Crystal  Symmetry  Theory  Result
ordered Mg$_{0.5}$Zn$_{0.5}$O  P4/nmm  rMS-RPBEl  mean atomic volume 9.9 Å³ per atom
Au$_{3}$Pd$_{2}$  I4/mmm  DFT-PBEsol  mean atomic volume 16.0 Å³ per atom
HfZrO4  Pmn21  DFT-HSE06  computed E$_{g}$ 4.67 eV
TaRuAs  F-43m  DFT-r2SCAN  hole eff. mass (directional harmonic avg.) 0.617 m_0